Relaxed structures from a DFT study of interstitial H near the interface of HfO2/SiO2 on Si(001)

They can include metastable forms and reference structures, such as a clean host or a free molecule. Learned potentials proposed many of the starting structures, and made any amorphous part.

A periodic cell (H5Hf33O130Si122, charge -1), relaxed in r2SCAN:
290
Lattice="10.8885 0 0 0 10.8885 0 1.0762 -0.3654 37.9438" pbc="T T T"
O 2.85 2.713 0.148
O 8.31 8.102 0.219
Si 4.03 3.839 0.256
Si 1.984 7.014 0.347
Si 9.461 9.25 0.26
Si 1.584 1.715 0.387
Si 4.09 9.358 0.376
Si 7.519 1.786 0.537
Si 7.193 6.954 0.482
Si 9.185 3.569 0.588
Si 0.24 8.125 1.533
Si 2.82 0.028 1.581
Si 5.675 2.762 1.623
Si 8.482 0.009 1.7
Si 3.025 5.444 1.699
Si 5.62 8.181 1.721
Si 0.1 2.746 1.837
Si 8.303 5.368 1.784
Si 4.268 1.358 2.946
Si 9.78 6.777 2.986
Si 1.528 9.515 2.981
Si 7.026 9.559 3.025
Si 1.56 4.14 3.052
Si 6.921 4.083 3.14
Si 4.335 6.788 3.109
Si 9.78 1.282 3.181
Si 5.623 0.013 4.364
Si 2.928 2.719 4.355
Si 8.345 2.692 4.428
Si 0.212 5.472 4.425
Si 2.908 8.174 4.371
Si 8.397 8.153 4.352
Si 5.64 5.451 4.514
Si 0.254 10.821 4.477
Si 4.281 9.529 5.749
Si 6.975 1.348 5.768
Si 1.604 1.357 5.773
Si 4.246 4.065 5.785
Si 9.73 4.077 5.763
Si 1.563 6.831 5.769
Si 7.052 6.822 5.788
Si 9.729 9.484 5.78
Si 2.948 0.004 7.148
Si 8.357 -0.017 7.102
Si 0.211 2.714 7.12
Si 5.632 2.717 7.126
Si 2.906 5.457 7.122
Si 5.658 8.177 7.125
Si 8.389 5.438 7.151
Si 11.089 8.146 7.151
Si 9.713 1.348 8.466
Si 4.31 1.367 8.515
Si 1.558 4.102 8.483
Si 6.994 4.071 8.488
Si 4.29 6.796 8.482
Si 9.739 6.795 8.529
Si 1.565 9.516 8.489
Si 7.023 9.533 8.496
Si 11.053 -0.032 9.823
Si 8.344 2.696 9.844
Si 2.951 2.773 9.831
Si 2.947 8.169 9.849
Si 5.69 0.014 9.862
Si 5.645 5.435 9.855
Si 11.094 5.431 9.879
Si 8.363 8.165 9.873
Si 1.557 1.369 11.071
Si 9.678 4.073 11.193
Si 1.581 6.81 11.214
Si 6.984 6.804 11.222
Si 4.348 9.527 11.194
Si 7.023 1.349 11.283
Si 4.313 4.095 11.27
Si 9.702 9.526 11.264
Si 2.963 0.077 12.403
Si 11.056 2.646 12.433
Si 8.334 5.449 12.578
Si 2.962 5.507 12.605
Si 5.675 8.173 12.63
Si 11.107 8.164 12.579
Si 8.326 -0.048 12.695
Si 5.675 2.72 12.658
Si 1.525 4.033 13.711
Si 1.664 9.599 13.751
Si 4.275 1.305 13.935
Si 9.78 1.316 13.931
Si 9.73 6.806 13.934
Si 7.007 4.111 14.038
Si 4.249 6.913 14.051
Si 6.999 9.473 14.156
Si 2.62 2.514 15.073
Si 10.936 5.175 15.077
Si 0.554 0.177 15.17
Si 8.723 2.956 15.199
Si 3.274 8.769 15.23
Si 5.092 10.394 15.244
Si 5.843 5.761 15.319
Si 8.241 7.84 15.465
O 1.564 1.385 15.61
O 9.841 4.075 15.677
O 7.059 6.758 15.765
H 0.841 5.803 16.155
O 3.045 3.336 16.407
O 8.178 2.178 16.527
H 5.369 -0.061 16.644
O 11.195 10.244 16.57
O 5.096 5.42 16.724
O 2.488 8.656 16.695
O 8.912 8.102 16.946
Si 1.282 9.366 17.551
O 6.473 3.566 17.864
Si 7.851 2.727 18.02
Si 2.583 3.389 17.962
O 10.023 5.919 17.98
O 1.06 3.988 18.076
Si 5.31 4.66 18.13
Si 9.782 7.51 18.199
O 11.224 8.244 18.226
O 9.219 3.482 18.499
O 2.672 1.901 18.561
O 3.822 4.215 18.636
Si 10.494 4.507 18.656
O 1.96 10.272 18.702
O 7.42 1.526 18.983
O 5.95 5.583 19.29
Si 2.066 0.775 19.538
O 8.998 7.759 19.621
O 0.564 1.299 19.89
O 6.659 10.092 19.993
O 10.723 4.77 20.218
Si 7.524 0.565 20.271
O 9.126 0.292 20.425
Si 6.396 5.215 20.812
O 2.934 0.604 20.879
Si 10.385 1.063 21.059
O 7.837 4.548 21.066
Si 9.2 8.021 21.22
Hf 5.993 8.831 21.343
O 5.285 4.188 21.435
O 6.401 6.694 21.497
O 10.38 8.98 21.556
O 7.079 1.229 21.662
O 3.248 5.782 21.653
Hf 9.72 4.494 21.843
O 4.133 8.252 21.805
O 10.031 2.45 21.893
O 9.323 6.609 22.065
O 1.545 7.719 22.143
O 7.872 8.607 22.056
O 2.862 3.164 22.164
Si 3.888 4.396 22.192
O 11.031 0.306 22.336
Si 3.015 7.218 22.35
O 5.372 10.316 22.591
Hf 3.16 1.06 22.802
O 11.298 4.841 23.14
Hf 0.69 9.258 23.119
Hf 7.595 6.682 23.338
O 2.582 9.976 23.281
Hf 6.58 0.876 23.559
O 4.908 1.993 23.59
O 1.592 1.836 23.727
O 3.839 4.642 23.843
O 6.477 5.053 23.799
O 8.866 4.897 23.94
Hf 10.437 1.568 23.972
O 8.41 2.013 24
O 3.36 7.256 24.022
O 5.882 7.667 24.005
Hf 1.849 3.854 24.179
Hf 4.428 9.24 24.151
Hf 10.433 6.057 24.747
O 11.464 7.853 24.652
O 10.635 10.624 24.72
O 8.74 7.482 24.791
O 6.222 10.176 24.904
O 3.719 0.359 25.047
Hf 7.496 3.64 25.004
Hf 5.046 5.962 24.971
O 11.008 3.108 25.254
O 6.585 1.704 25.547
O 1.393 5.511 25.458
Hf 4.547 2.226 25.736
O 2.724 3.039 25.895
O 5.585 4.044 25.9
Hf 2.16 7.347 26.01
O 3.72 8.803 26.039
O 6.705 6.298 26.302
O 3.77 6.061 26.489
O 8.602 9.794 26.52
O 9.805 6.024 26.614
Hf 6.811 -0.238 26.783
O 1.461 0.805 26.83
Hf 8.301 7.611 26.799
Hf 10.519 10.456 26.785
O 7.996 3.791 26.887
O 1.279 9.149 26.859
Hf 3.013 10.497 26.927
O 9.92 1.49 27.001
Hf 0.947 2.745 27.179
O 4.694 0.901 27.342
O 6.507 8.822 27.565
Hf 6.511 4.945 27.888
O 9.963 7.966 28.033
O 1.958 6.941 28.053
O 7.274 1.161 28.178
O 10.386 3.948 28.196
O 2.248 3.829 28.315
Hf 8.875 2.526 28.361
O 4.915 3.681 28.42
Hf 3.385 5.505 28.487
O 8.025 6.194 28.537
Hf 9.961 5.881 28.778
O 5.236 6.412 28.842
O 10.613 10.376 28.837
O 2.779 9.742 28.876
Hf 0.826 8.545 28.974
Hf 5.6 1.896 29.204
O 0.923 1.912 29.302
O 7.304 3.503 29.391
Hf 5.79 8.35 29.428
O 5.434 10.513 29.631
O 3.728 1.535 29.881
O 11.112 6.953 30.099
Hf 2.354 3.008 30.216
O 9.273 1.91 30.25
O 7.438 8.216 30.34
O 2.923 5.157 30.361
Hf 3.635 10.385 30.535
Hf 10.901 0.533 30.567
O 9.542 4.707 30.746
O 11.754 9.423 30.846
O 4.476 8.533 30.946
O 5.866 2.485 31.224
Hf 7.94 3.259 31.39
O 1.884 0.979 31.569
O 1.069 3.762 31.632
Si 7.792 8.406 31.914
O 3.538 3.447 32.034
Si 10.595 4.563 31.964
O 7.054 4.907 32.08
O 9.249 7.847 32.171
Hf 11.263 7.922 32.161
O 7.568 9.967 32.244
O 9.942 0.185 32.296
O 2.395 7.295 32.281
Si 4.814 2.592 32.478
Hf 2.572 5.316 32.45
O 7.829 1.728 32.629
O 11.241 5.867 32.637
O 3 9.849 32.567
O 6.6 7.573 32.717
O 4.196 1.111 32.792
Si 8.449 0.269 32.905
Si 2.673 0.489 32.939
O 4.746 6.017 32.985
O 9.776 3.628 33.059
Si 6.391 5.959 33.08
Hf 4.192 8.113 33.113
O 5.431 3.268 33.83
O 11.184 8.756 33.963
H 5.113 9.489 33.968
O 1.89 0.795 34.287
O 2.403 5.155 34.415
O 8.29 0.072 34.528
O 7.188 5.818 34.505
Si 9.981 3.452 34.714
O 3.36 7.576 34.854
O 11.497 2.891 35.085
O 8.787 2.521 35.249
O 3.485 2.509 35.333
O 9.635 4.917 35.297
O 9.232 7.475 35.258
Si 1.943 1.955 35.42
Si 5.109 2.769 35.355
Si 2.392 6.41 35.428
Si 10.737 8.13 35.364
Si 7.821 1.238 35.534
O 6.211 1.567 35.537
Si 8.475 6.058 35.465
O 11.773 6.946 35.737
O 5.419 3.789 36.604
O 10.799 9.207 36.62
O 1.846 1.261 36.892
O 2.807 5.839 36.91
O 8.179 0.77 37.038
O 7.852 5.982 36.973
H 5.817 9.562 37.114
H 10.759 3.639 37.214
O 4.086 7.847 37.872

A periodic cell (H5Hf33O130Si122, charge +1), relaxed in r2SCAN:
290
Lattice="10.8885 0 0 0 10.8885 0 1.0762 -0.3654 37.9438" pbc="T T T"
O 2.869 2.728 0.093
O 8.346 8.116 0.164
Si 4.044 3.856 0.282
Si 2.042 7.052 0.35
Si 9.49 9.272 0.264
Si 1.611 1.728 0.394
Si 4.131 9.394 0.402
Si 7.233 6.975 0.492
Si 7.526 1.796 0.551
Si 9.199 3.575 0.579
Si 0.272 8.142 1.524
Si 2.849 0.053 1.597
Si 5.691 2.78 1.637
Si 8.502 0.022 1.703
Si 3.046 5.466 1.709
Si 5.656 8.197 1.727
Si 0.122 2.765 1.828
Si 8.337 5.384 1.783
Si 4.29 1.38 2.964
Si 9.811 6.794 2.985
Si 1.554 9.531 2.984
Si 7.054 9.575 3.036
Si 6.949 4.104 3.143
Si 1.576 4.159 3.056
Si 4.365 6.807 3.115
Si 9.805 1.3 3.178
Si 5.649 0.03 4.373
Si 2.947 2.743 4.364
Si 8.37 2.709 4.429
Si 0.235 5.491 4.432
Si 2.935 8.192 4.376
Si 8.427 8.169 4.356
Si 5.668 5.469 4.521
Si 0.277 10.839 4.478
Si 1.625 1.375 5.777
Si 7.001 1.367 5.773
Si 4.271 4.086 5.791
Si 9.752 4.095 5.768
Si 1.59 6.849 5.774
Si 7.079 6.84 5.794
Si 4.305 9.547 5.756
Si 9.755 9.502 5.785
Si 8.381 0 7.107
Si 0.234 2.732 7.125
Si 5.656 2.735 7.13
Si 2.931 5.476 7.129
Si 5.683 8.195 7.131
Si 2.97 0.023 7.152
Si 8.412 5.455 7.157
Si 0.225 8.164 7.155
Si 4.332 1.387 8.519
Si 9.735 1.365 8.472
Si 1.581 4.12 8.489
Si 7.017 4.089 8.493
Si 4.314 6.815 8.488
Si 9.763 6.814 8.533
Si 1.588 9.535 8.494
Si 7.046 9.552 8.502
Si 11.075 -0.015 9.829
Si 8.366 2.713 9.849
Si 2.973 2.79 9.838
Si 5.711 0.033 9.866
Si 11.116 5.449 9.883
Si 5.666 5.452 9.86
Si 2.969 8.186 9.853
Si 8.387 8.182 9.879
Si 1.579 1.386 11.078
Si 9.701 4.09 11.197
Si 1.602 6.828 11.219
Si 7.006 6.821 11.226
Si 4.368 9.546 11.196
Si 7.045 1.367 11.287
Si 4.335 4.113 11.276
Si 9.725 9.544 11.27
Si 2.981 0.091 12.411
Si 11.079 2.664 12.44
Si 2.981 5.525 12.61
Si 8.355 5.464 12.581
Si 5.695 8.195 12.629
Si 11.129 8.18 12.586
Si 8.348 -0.029 12.699
Si 5.697 2.738 12.662
Si 1.546 4.051 13.72
Si 1.683 9.615 13.764
Si 4.298 1.321 13.936
Si 9.802 1.334 13.939
Si 9.748 6.82 13.938
Si 7.03 4.126 14.044
Si 4.267 6.938 14.049
Si 7.017 9.493 14.156
Si 2.643 2.525 15.073
Si 10.952 5.189 15.083
Si 0.574 0.197 15.18
Si 8.747 2.973 15.209
Si 3.298 8.791 15.241
Si 5.115 10.414 15.249
Si 5.864 5.786 15.307
Si 8.253 7.858 15.458
O 1.587 1.402 15.627
O 9.863 4.091 15.708
O 7.076 6.776 15.786
H 0.855 5.821 16.164
O 3.074 3.332 16.422
O 8.206 2.192 16.548
H 5.393 -0.04 16.65
O 11.219 10.275 16.594
O 5.097 5.441 16.709
O 2.519 8.688 16.721
O 8.929 8.131 16.947
Si 1.306 9.391 17.56
O 6.473 3.583 17.858
Si 7.855 2.755 18.02
Si 2.597 3.403 17.962
O 10.037 5.948 17.995
O 1.069 3.994 18.08
Si 5.307 4.676 18.102
Si 9.802 7.542 18.185
O 11.243 8.272 18.247
O 9.213 3.516 18.533
O 2.685 1.932 18.612
O 3.827 4.243 18.643
Si 10.505 4.526 18.633
O 1.969 10.288 18.743
O 7.419 1.588 19.032
O 5.957 5.596 19.273
Si 2.067 0.796 19.557
O 9.014 7.788 19.622
O 11.448 1.318 19.915
O 6.634 10.143 20.015
O 10.739 4.781 20.212
Si 7.503 0.616 20.3
O 9.1 0.317 20.474
Si 6.364 5.236 20.793
O 2.915 0.632 20.928
Si 10.374 1.084 21.068
O 7.813 4.607 21.125
Si 9.192 8.046 21.21
Hf 5.969 8.857 21.317
O 5.251 4.212 21.425
O 6.337 6.722 21.478
O 3.21 5.817 21.633
O 10.337 9.023 21.612
O 7.045 1.245 21.711
Hf 9.727 4.525 21.805
O 10.015 2.469 21.925
O 4.113 8.296 21.903
O 7.835 8.604 22.038
O 9.33 6.635 22.072
O 2.824 3.191 22.185
Si 3.852 4.427 22.168
O 1.523 7.773 22.154
O 11.025 0.334 22.358
Si 2.979 7.237 22.356
O 5.344 10.329 22.611
Hf 3.16 1.106 22.827
Hf 0.671 9.295 23.137
O 11.281 4.868 23.169
Hf 7.566 6.682 23.272
O 2.569 10.031 23.372
Hf 6.515 0.872 23.591
O 4.894 2.017 23.655
O 1.569 1.856 23.76
O 3.795 4.686 23.82
O 6.45 5.08 23.763
O 8.841 4.888 23.944
Hf 10.407 1.584 23.953
O 8.362 1.993 24.028
O 3.302 7.249 24.043
O 5.851 7.659 24.003
Hf 4.41 9.223 24.133
Hf 1.846 3.857 24.179
Hf 10.393 6.048 24.747
O 11.424 7.852 24.666
O 8.694 7.465 24.771
O 10.591 10.642 24.751
Hf 7.482 3.635 24.918
Hf 5.003 5.98 24.927
O 6.183 10.131 24.94
O 3.718 0.434 25.203
O 10.966 3.115 25.261
O 1.331 5.506 25.518
O 6.54 1.656 25.639
O 5.597 4.074 25.803
O 2.703 3.053 25.908
Hf 4.557 2.236 25.991
Hf 2.11 7.354 25.986
O 3.667 8.782 26.031
O 6.619 6.325 26.317
O 3.737 6.049 26.505
O 9.688 6.023 26.631
O 8.545 9.746 26.575
Hf 8.255 7.599 26.748
Hf 6.724 -0.245 26.811
O 7.993 3.754 26.836
Hf 10.465 10.446 26.788
O 1.433 0.793 26.89
O 1.22 9.129 26.903
Hf 2.988 10.456 26.94
O 9.91 1.485 27.036
Hf 0.902 2.724 27.126
O 4.782 0.631 27.506
Hf 6.439 4.795 27.715
O 6.395 8.812 27.728
O 4.944 3.289 28.008
O 1.877 6.928 28.075
O 9.89 7.933 28.074
O 7.31 1.109 28.234
O 10.357 3.968 28.213
O 2.24 3.726 28.323
Hf 8.869 2.524 28.373
Hf 3.195 5.465 28.428
O 7.825 6.246 28.552
Hf 9.815 5.891 28.792
O 5.144 6.006 28.88
O 2.76 9.74 28.926
O 10.556 10.348 28.88
Hf 11.64 8.524 28.996
Hf 5.68 1.886 29.254
O 0.868 1.872 29.374
O 7.236 3.498 29.363
Hf 5.951 7.788 29.354
O 3.745 1.483 29.848
O 11.008 6.926 30.119
O 5.674 -0.079 30.188
Hf 2.337 2.908 30.222
O 9.229 1.927 30.277
O 2.929 5.027 30.355
O 7.487 8.145 30.43
Hf 3.672 10.365 30.526
Hf 10.861 0.495 30.589
O 9.489 4.708 30.732
O 4.592 8.469 30.695
H 6.361 10.52 30.825
O 11.71 9.368 30.901
O 5.79 2.678 31.233
Hf 7.892 3.294 31.393
O 1.976 0.832 31.57
O 1.009 3.695 31.617
Si 10.541 4.515 31.94
Si 7.729 8.417 31.991
O 3.414 3.338 32.134
O 7.114 5.017 32.055
O 2.429 7.212 32.162
Hf 11.162 7.875 32.174
O 7.434 10.002 32.217
O 9.845 0.164 32.296
O 9.181 7.9 32.339
Hf 2.471 5.174 32.426
Si 4.803 2.639 32.537
O 7.711 1.727 32.58
O 11.227 5.814 32.611
O 3.271 9.826 32.589
O 6.494 7.638 32.804
Si 8.361 0.297 32.909
O 4.3 1.111 32.852
O 4.757 5.944 32.906
Hf 4.084 7.917 32.918
Si 2.787 0.467 32.963
O 9.719 3.596 33.032
Si 6.4 5.963 33.117
O 5.431 3.351 33.855
O 11.26 8.728 33.944
O 1.968 0.737 34.287
O 2.459 5.226 34.377
O 8.177 0.068 34.511
O 7.214 5.849 34.514
Si 9.975 3.418 34.703
O 3.44 7.626 34.746
O 11.502 2.841 35.001
O 8.77 2.49 35.202
O 9.306 7.457 35.233
O 3.473 2.547 35.291
O 9.656 4.897 35.254
Si 1.957 1.93 35.417
Si 5.096 2.821 35.387
Si 2.477 6.46 35.423
Si 10.792 8.146 35.378
O 6.173 1.586 35.517
Si 8.522 6.058 35.481
Si 7.779 1.244 35.557
O 11.867 6.988 35.722
O 5.431 3.831 36.614
O 10.836 9.232 36.603
O 1.87 1.253 36.879
O 2.934 5.898 36.868
O 8.16 0.782 37.039
O 7.899 5.986 36.97
H 5.858 9.603 37.135
H 10.75 3.617 37.182
O 4.125 7.897 37.849

A periodic cell (H5Hf33O130Si122, charge +1), relaxed in r2SCAN:
290
Lattice="10.8885 0 0 0 10.8885 0 1.0762 -0.3654 37.9438" pbc="T T T"
O 2.889 2.715 0.095
O 8.335 8.098 0.164
Si 4.067 3.839 0.273
Si 9.477 9.255 0.253
Si 1.625 1.726 0.414
Si 2.023 7.044 0.367
Si 4.122 9.377 0.408
Si 7.213 6.966 0.494
Si 7.544 1.789 0.642
Si 9.204 3.569 0.617
Si 0.262 8.143 1.533
Si 2.85 0.043 1.607
Si 8.523 -0.004 1.738
Si 5.691 2.778 1.671
Si 3.056 5.455 1.7
Si 5.653 8.194 1.739
Si 0.136 2.759 1.849
Si 8.328 5.384 1.792
Si 4.287 1.37 2.981
Si 9.805 6.792 2.993
Si 1.549 9.526 2.993
Si 1.59 4.155 3.064
Si 4.364 6.796 3.12
Si 7.054 9.562 3.054
Si 9.822 1.289 3.2
Si 6.951 4.106 3.164
Si 5.651 0.022 4.386
Si 2.949 2.735 4.378
Si 8.375 2.701 4.437
Si 0.239 5.487 4.433
Si 2.933 8.183 4.378
Si 8.426 8.158 4.372
Si 5.666 5.467 4.535
Si 0.287 10.831 4.499
Si 1.631 1.37 5.793
Si 7.003 1.361 5.78
Si 4.272 4.079 5.801
Si 9.757 4.089 5.771
Si 1.589 6.843 5.779
Si 7.079 6.833 5.808
Si 4.304 9.537 5.761
Si 9.756 9.495 5.795
Si 8.382 -0.005 7.113
Si 0.234 2.726 7.133
Si 5.658 2.728 7.136
Si 2.929 5.47 7.133
Si 5.681 8.189 7.138
Si 2.974 0.014 7.161
Si 8.414 5.445 7.162
Si 0.226 8.156 7.162
Si 4.336 1.378 8.524
Si 9.735 1.36 8.477
Si 1.581 4.114 8.492
Si 7.018 4.081 8.498
Si 4.312 6.808 8.493
Si 9.763 6.806 8.537
Si 1.588 9.527 8.499
Si 7.046 9.547 8.504
Si 11.074 -0.022 9.831
Si 2.974 2.783 9.836
Si 5.713 0.025 9.87
Si 8.364 2.706 9.853
Si 5.667 5.445 9.862
Si 11.116 5.442 9.885
Si 2.968 8.179 9.858
Si 8.386 8.177 9.878
Si 1.58 1.38 11.075
Si 9.699 4.085 11.195
Si 1.6 6.821 11.22
Si 7.005 6.818 11.224
Si 4.369 9.537 11.198
Si 7.044 1.359 11.29
Si 4.334 4.104 11.274
Si 9.722 9.536 11.27
Si 2.983 0.087 12.406
Si 11.075 2.656 12.432
Si 2.98 5.514 12.606
Si 8.357 5.465 12.577
Si 5.694 8.184 12.632
Si 11.125 8.174 12.584
Si 8.345 -0.039 12.7
Si 5.693 2.728 12.661
Si 1.54 4.042 13.71
Si 1.683 9.61 13.752
Si 4.295 1.313 13.938
Si 9.8 1.328 13.93
Si 9.746 6.818 13.94
Si 7.028 4.125 14.028
Si 4.266 6.921 14.047
Si 7.012 9.485 14.159
Si 2.634 2.518 15.065
Si 10.953 5.184 15.078
Si 0.571 0.188 15.168
Si 8.743 2.975 15.187
Si 3.29 8.772 15.228
Si 5.105 10.4 15.25
Si 5.862 5.769 15.307
Si 8.247 7.851 15.462
O 1.582 1.391 15.624
O 9.861 4.085 15.694
O 7.07 6.766 15.778
H 0.857 5.809 16.16
O 3.059 3.349 16.401
O 8.178 2.2 16.514
O 11.204 10.248 16.568
H 5.381 -0.056 16.651
O 5.111 5.411 16.713
O 2.496 8.646 16.696
O 8.911 8.116 16.955
Si 1.287 9.358 17.534
Si 2.587 3.397 17.944
O 6.467 3.557 17.907
Si 7.855 2.729 18.004
O 10.021 5.924 17.982
O 1.062 3.985 18.078
Si 5.303 4.658 18.116
Si 9.786 7.516 18.188
O 11.226 8.25 18.237
O 9.215 3.483 18.515
O 2.678 1.909 18.552
O 3.817 4.225 18.639
Si 10.494 4.507 18.63
O 1.964 10.262 18.699
O 7.451 1.509 18.962
O 5.932 5.591 19.289
Si 2.061 0.775 19.5
O 9.005 7.747 19.629
O 11.448 1.299 19.87
O 6.661 10.085 19.979
Si 7.529 0.559 20.245
O 10.717 4.767 20.207
O 9.122 0.265 20.448
Si 6.365 5.2 20.797
O 2.922 0.608 20.859
Si 10.389 1.05 21.036
O 7.812 4.555 21.091
Si 9.185 8.003 21.219
Hf 5.984 8.809 21.291
O 5.267 4.163 21.432
O 6.35 6.669 21.512
O 7.066 1.229 21.637
O 10.338 8.978 21.605
O 3.238 5.778 21.661
Hf 9.707 4.485 21.801
O 10.023 2.433 21.889
O 4.133 8.253 21.905
O 7.834 8.571 22.043
O 9.317 6.597 22.086
O 2.821 3.168 22.159
Si 3.87 4.381 22.179
O 1.532 7.716 22.153
O 11.061 0.308 22.319
Si 2.995 7.202 22.37
O 5.392 10.283 22.567
Hf 3.118 1.056 22.76
O 11.272 4.838 23.136
Hf 0.682 9.26 23.117
Hf 7.56 6.642 23.314
O 2.578 9.981 23.287
Hf 6.56 0.866 23.512
O 4.875 1.964 23.568
O 1.576 1.839 23.737
O 3.825 4.609 23.843
O 6.448 5.016 23.824
Hf 10.42 1.566 23.925
O 8.392 2.003 24
O 8.84 4.883 23.954
O 3.323 7.217 24.05
O 5.861 7.623 24.044
Hf 4.427 9.205 24.111
Hf 1.827 3.853 24.154
Hf 10.413 6.062 24.704
O 11.445 7.86 24.663
O 10.62 10.633 24.722
O 8.705 7.475 24.772
O 6.202 10.164 24.885
Hf 7.493 3.624 25.002
Hf 5.014 5.938 24.974
O 3.695 0.356 25.076
O 10.974 3.095 25.245
O 6.557 1.691 25.532
O 1.354 5.502 25.458
Hf 4.517 2.219 25.693
O 2.694 3.037 25.891
O 5.572 4.032 25.943
Hf 2.137 7.337 26.002
O 3.697 8.789 26.026
O 6.676 6.303 26.319
O 3.738 6.035 26.509
O 8.589 9.796 26.508
O 9.769 6.022 26.59
Hf 6.809 -0.214 26.732
Hf 8.276 7.614 26.756
Hf 10.512 10.439 26.766
O 1.439 0.801 26.863
O 7.975 3.767 26.909
O 1.268 9.146 26.87
Hf 3.007 10.493 26.899
O 9.907 1.474 27.025
Hf 0.917 2.74 27.119
O 4.67 0.929 27.355
O 6.476 8.852 27.55
Hf 6.481 4.95 27.867
O 9.959 7.974 27.999
O 1.914 6.919 28.067
O 7.242 1.17 28.181
O 10.366 3.935 28.203
O 2.215 3.798 28.31
Hf 8.862 2.513 28.351
O 4.89 3.699 28.475
Hf 3.35 5.489 28.487
O 8.006 6.195 28.537
Hf 9.942 5.888 28.705
O 5.195 6.417 28.846
O 2.743 9.741 28.884
O 10.591 10.363 28.863
Hf 11.694 8.534 28.972
Hf 5.557 1.887 29.171
O 0.856 1.896 29.368
O 7.293 3.534 29.399
Hf 5.746 8.35 29.372
O 5.391 10.515 29.656
O 3.696 1.533 29.896
O 11.04 6.947 30.101
Hf 2.317 2.989 30.187
O 9.184 1.884 30.303
O 2.861 5.117 30.375
O 7.36 8.237 30.364
Hf 3.596 10.382 30.524
Hf 10.872 0.505 30.569
O 9.511 4.663 30.769
O 4.402 8.495 30.892
O 11.726 9.379 30.89
O 5.871 2.466 31.243
Hf 7.92 3.324 31.303
O 1.903 0.852 31.591
O 1.033 3.679 31.67
Si 7.697 8.384 31.931
Si 10.557 4.488 31.988
O 3.49 3.396 32.056
O 7.044 4.931 32.073
Hf 11.147 7.856 32.134
O 2.37 7.21 32.241
O 9.152 7.821 32.191
O 9.89 0.191 32.335
O 7.49 9.939 32.346
Si 4.788 2.576 32.466
Hf 2.485 5.187 32.461
O 11.213 5.805 32.634
O 7.762 1.674 32.739
O 3.155 9.821 32.692
O 4.219 1.086 32.813
O 6.485 7.591 32.755
O 4.709 5.938 32.949
Si 8.461 0.153 33.014
Si 2.694 0.458 32.978
Hf 4.027 7.952 32.953
O 9.738 3.565 33.083
Si 6.353 5.945 33.102
H 7.047 1.89 33.362
O 5.497 3.198 33.806
O 11.147 8.725 33.915
O 1.905 0.777 34.309
O 2.435 5.194 34.417
O 7.169 5.818 34.503
O 8.279 0.016 34.616
Si 9.989 3.422 34.751
O 3.393 7.618 34.802
O 11.523 2.888 35.066
O 9.237 7.449 35.224
O 8.814 2.45 35.266
O 3.511 2.508 35.283
O 9.606 4.888 35.29
Si 1.965 1.948 35.443
Si 5.133 2.749 35.371
Si 2.428 6.45 35.441
Si 10.731 8.132 35.355
O 6.249 1.525 35.484
Si 8.464 6.048 35.483
Si 7.855 1.194 35.656
O 11.802 6.969 35.693
O 5.481 3.761 36.591
O 10.796 9.216 36.589
O 1.885 1.265 36.9
O 2.859 5.89 36.898
O 7.845 5.99 36.977
O 8.17 0.746 37.139
H 5.846 9.585 37.139
H 10.731 3.592 37.207
O 4.12 7.875 37.861
